Computed values

crystal	system	theory	remark	result
reaction Rh(acac)(CO)2* → Rh(CO)2* + acac* on Rh(111) precovered with 10.2 O per nm²	1.57 nm² cell, acac: acetylacetonate	harmonic transition-state theory on RPBE//rev-vdW-DF2	a lower path may have been missed; may be too fast, as any rise to the separated fragments isn't counted; the reactant is unbound in this method, so this means little	decadic logarithm of the forward rate coefficient in s⁻¹ at 200 °C -4.0; decadic logarithm of the forward rate coefficient in s⁻¹ at 300 °C -1.0; decadic logarithm of the forward rate coefficient in s⁻¹ at 400 °C 1.1
dissociation of adsorbed O3 into adsorbed O2 and O on O-precovered Ir(111) (9.7 O atoms per nm²)	simulation cell of 1.03 nm² in the surface plane	harmonic transition-state theory on rev-vdW-DF2	this method missed its lab check on clean surfaces' barriers; the layer rearranges into a higher form than its reference, and a lower one may exist; it may split as it lands; the search may have missed a lower arrangement of the layer; the barrier may be too low, as DFT didn't follow the whole path	decadic logarithm of the forward rate coefficient in s⁻¹ at 200 °C 12.7; decadic logarithm of the forward rate coefficient in s⁻¹ at 300 °C 12.7; decadic logarithm of the forward rate coefficient in s⁻¹ at 400 °C 12.7
the reaction SiH2I* → SiHI* + H* on Si-terminated hexagonal MoSi2(10-11)	-	harmonic transition-state theory on r2SCAN+rVV10//rev-vdW-DF2	the same calculation in rev-vdW-DF2 missed its lab check on barriers; the surface itself rearranges; no saddle, as the path falls straight to the products	decadic logarithm of the forward rate coefficient in s⁻¹ at 200 °C 11.9; decadic logarithm of the forward rate coefficient in s⁻¹ at 300 °C 12.0; decadic logarithm of the forward rate coefficient in s⁻¹ at 400 °C 12.0; log10 of the reverse rate constant in s⁻¹ at 300 °C, per site at unit coverages 7.4
reaction MoH2Cp2* → MoHCp2* + H* on Mo(110) precovered with 4.6 NH per nm²	simulation cell of 1.75 nm² in the surface plane	harmonic transition-state theory on r2SCAN+rVV10//rev-vdW-DF2	the same calculation in rev-vdW-DF2 missed its lab check on clean surfaces' barriers; may be too fast, as any rise to the separated fragments isn't counted	decadic logarithm of the forward rate coefficient in s⁻¹ at 200 °C 11.5; decadic logarithm of the forward rate coefficient in s⁻¹ at 300 °C 11.9; decadic logarithm of the forward rate coefficient in s⁻¹ at 400 °C 12.1; log10 of the reactive sticking coefficient at 300 °C, neglecting site blocking by the layer 0.0
surface reaction CH2C(C)CC(CH)CH_ads → CH2C(C)CCCH_ads + CH_ads over Ru(10-15)	-	harmonic transition-state theory on rev-vdW-DF2	this method missed its lab check on barriers	decadic logarithm of the forward rate coefficient in s⁻¹ at 200 °C 7.2; decadic logarithm of the forward rate coefficient in s⁻¹ at 300 °C 8.3; decadic logarithm of the forward rate coefficient in s⁻¹ at 400 °C 9.0; log10 of the reverse rate constant in s⁻¹ at 300 °C, per site at unit coverages -0.9
reaction Cu(cod)* + O* → Cu(cyclo[CH2CH2CHCHCH2CHCHCH])* + OH* on Cu(111)	cod: 1,5-cyclooctadiene	harmonic transition-state theory on r2SCAN+rVV10//rev-vdW-DF2	the same calculation in rev-vdW-DF2 missed its lab check on barriers; a lower minimum lies just before the saddle	log10 of the forward rate constant in site⁻¹ s⁻¹ at 200 °C and unit coverages 6.9; log10 of the forward rate constant in site⁻¹ s⁻¹ at 300 °C and unit coverages 7.9; log10 of the forward rate constant in site⁻¹ s⁻¹ at 400 °C and unit coverages 8.6
the reaction CHCH2OH* → CCH2OH* + H* on Co(0001)	-	harmonic transition-state theory on r2SCAN+rVV10//rev-vdW-DF2	the same calculation in rev-vdW-DF2 missed its lab check on barriers	decadic logarithm of the forward rate coefficient in s⁻¹ at 200 °C 9.1; decadic logarithm of the forward rate coefficient in s⁻¹ at 300 °C 9.9; decadic logarithm of the forward rate coefficient in s⁻¹ at 400 °C 10.5; log10 of the reverse rate constant in s⁻¹ at 300 °C, per site at unit coverages 7.8
Ti(CH2)* → Ti* + CH2* on the Al-terminated (110) surface of Al3Ti	-	harmonic transition-state theory on RPBE//rev-vdW-DF2	the program warned about an electronic state	decadic logarithm of the forward rate coefficient in s⁻¹ at 200 °C 5.3; decadic logarithm of the forward rate coefficient in s⁻¹ at 300 °C 6.7; decadic logarithm of the forward rate coefficient in s⁻¹ at 400 °C 7.6; log10 of the reverse rate constant in s⁻¹ at 300 °C, per site at unit coverages 11.6